- AlInMgSc [No. 47]: r2SCAN bulk modulus B_0 70 GPa